First-principles data

formula  space group  case  method  remark  result
Pt6NiPdSi8  Pm  -  revPBE  doubtful: it includes the strain energy of another functional's geometry  formation energy -0.6 eV/atom
Rb2MnTe2  C2/c  neutral H interstitial, 30-atom cell  PBEsol  -  maximum host-atom displacement 0.295 Å
AgInSe2  P4/nmm  -  PET-OMat-S (machine-learned potential)  -  single-crystal elastic constant C44 7.79 GPa
ordered Mg0.25Cd0.5Zn0.25S  Pm  neutral S-site vacancy (V_S) (next to 1 Cd, 1 Mg and 2 Zn), under -1.2% of biaxial strain in the (001) plane ({10-10} on the underlying hexagonal axes), 32-atom cell, from the pure elements  PBEsol  -  formation energy E_f 3.3 eV